CO₃Rb [#167], -2.4% biaxial strain in the (11-20) plane by r2SCAN+SOC (remark: doubtful: the average over energy may be far from the value at the Fermi level itself, and can even change the other way) => N(E) within ~0.2 eV of EF 1.101 states/eV per atom
RuSi2 [I4/mcm] by HSE06 => N(E) within ~0.2 eV of EF 0.342 states/eV per atom